[rev-vdW-DF2] (101) surface of α-cristobalite SiO2 with 4.9 Q³ silanols/nm², band of the Hf-Cl stretch of Cl bonded to Hf (mixed with the motion of the slab's own bonds; 3 modes per cell) at the reacting site after the step Al-O-H* + HfCl4 → Al-O-HfCl3* + HCl (earlier: AlMe3 monomer binds at O-H and loses Me as CH4, then H2O replaces the grafted group's Me with OH, releasing CH4 (twice)), 1.6 nm² cell (remark: not checked against measurements; the product may have lower forms; less sure, as it couples to atoms that were held): out-of-plane IR intensity per cell = 14 km/mol